Simulation summary

- Zn2I3Br in Pmm2: r2SCAN + SOC r2SCAN+SOC band gap 2.49 eV